Computed values

compound  space group  case  theory  remark  E_surf [J/m2]
wurtzite-derived orthorhombic ZnSnN₂  Pna2₁, orthorhombic  (110) surface  r2SCAN+rVV10  -  1.8
SrNi₂GeAs  I4mm, tetragonal  (103) surface, no spin  DFT (r2SCAN)  -  0.8
Au3PSe4  Pmn21  (010) surface  DFT (r2SCAN)  perhaps lowered by a distortion  0.1
ScFe6Ga6  Immm  (010) surface  DFT (r2SCAN)  -  1.7
Na₄Sr₂SiP₄  Cc, monoclinic  (001) surface  DFT (r2SCAN)  -  0.6
SbAsS₃  Pnma, orthorhombic  (201) surface  r2SCAN+rVV10  -  0.3
chalcopyrite CuGaS₂  -  (101) surface  r2SCAN+rVV10  -  0.8
SiB3  Imma  (301) surface  DFT (r2SCAN)  may be polar  2.3
CrB-type TaB  -  (010) surface  DFT-PBEsol  -  3.6
Mg₉Si₅  P6₃/m, hexagonal  (112̄3) surface  DFT (r2SCAN)  -  0.9
D023 MnPd3  I4/mmm  (001) surface  DFT (r2SCAN)  -  1.7
SrIr2P2  P3221  (20-21) surface  DFT (r2SCAN)  may be polar  1.3
Sc₄AgAl₃  Pmmm, orthorhombic  (010) surface  DFT (r2SCAN)  -  1.3
CaLaMgTaO₆  Pc, monoclinic  (010) surface  DFT (r2SCAN)  -  1.4
TiIrGe  Ima2, orthorhombic  (231) surface  DFT (r2SCAN)  -  1.6
ZnBe₃Te₄  P4̄3m, cubic  (210) surface  r2SCAN+rVV10  -  0.7
Li₂MnV₃O₈  R3, rhombohedral  (011̄5) surface  DFT (r2SCAN)  perhaps lowered by a distortion  0.9
KSrBr₃  R3̄, rhombohedral  (101̄7) surface  r2SCAN+rVV10  -  0.2
MnCoAs  Pnma  (100) surface  DFT (r2SCAN)  -  1.1
HfWTc₂  Fm3̄m, cubic  (100) surface  DFT (r2SCAN)  -  3.2
GdCo2Ni2B  Cmm2  (021) surface  DFT (r2SCAN)  -  2.0
NaPb2S3  Immm  (103) surface  DFT (r2SCAN)  -  0.3
monoclinic K2TeBr6  P21/c  (010) surface  r2SCAN+rVV10  -  0.2
Li₃FeSi₂O₇  P6₃, hexagonal  (101̄0) surface  DFT (r2SCAN)  may be polar  0.9